Calculated properties

| crystal | symmetry | functional | result |
|---|---|---|---|
| Rb3PtO4 | I4/mmm | HSE06, on the structure from r2SCAN | ε_inf 3.98 |
| sodium ditungstate | Cmc2₁ | r2SCANh | ε_inf 4.06; wavenumber of the lowest optical phonon at the Γ point 27 cm-1; highest Γ-point phonon frequency including LO–TO splitting 994 cm-1 |
| KBrO4 | Pnma | HSE06 | ε_inf 2.21; wavenumber of the lowest optical phonon at the Γ point 21 cm-1; highest Γ-point phonon frequency including LO–TO splitting 974 cm-1 |
| Cu₃PSe₂S₂ | Pmn2₁ | r2SCAN | ε_inf 10.15; wavenumber of the lowest optical phonon at the Γ point 51 cm-1; highest Γ-point phonon frequency including LO–TO splitting 436 cm-1; mean infrared-active phonon frequency 163 cm-1 |
| yttrium dititanate | P2₁/c | r2SCAN | ε_inf 3.90; wavenumber of the lowest optical phonon at the Γ point 49 cm-1; highest Γ-point phonon frequency including LO–TO splitting 952 cm-1 |
| MgGaF₅ (magnesium gallium fluoride) | C2/c | r2SCAN0 | ε_inf 1.96; wavenumber of the lowest optical phonon at the Γ point -51 cm-1; highest Γ-point phonon frequency including LO–TO splitting 756 cm-1 |
| MgGaO(BO3) | Pnma | r2SCAN | ε_inf 3.15; wavenumber of the lowest optical phonon at the Γ point 92 cm-1; highest Γ-point phonon frequency including LO–TO splitting 1499 cm-1 |
| Ba₃GeO₅ | I4/mcm | r2SCAN0 | ε_inf 3.39; wavenumber of the lowest optical phonon at the Γ point -10 cm-1; highest Γ-point phonon frequency including LO–TO splitting 810 cm-1 |